Simulation summary

[harmonic transition-state theory on RPBE//rev-vdW-DF2] dissociation of adsorbed CN into C and N adatoms on Ru(0001) at an initial N coverage of 5.9 nm⁻², surface cell area 1.02 nm²: log10 of the forward rate constant in s⁻¹ (200 °C) = -12.0, log10 of the forward rate constant in s⁻¹ (300 °C) = -7.7, log10 of the forward rate constant in s⁻¹ (400 °C) = -4.7, log10 of the backward rate constant in s⁻¹ (300 °C, per site at unit coverages) = -1.7
[harmonic transition-state theory on RPBE//rev-vdW-DF2] reaction Mo(PhMe)* → Mo(cyclo[C(CH2)CHCHCHCHCH])* + H* on Mo(110): log10 of the forward rate constant in s⁻¹ (200 °C) = 8.5, log10 of the forward rate constant in s⁻¹ (300 °C) = 9.2, log10 of the forward rate constant in s⁻¹ (400 °C) = 9.8, log10 of the backward rate constant in s⁻¹ (300 °C, per site at unit coverages) = 3.6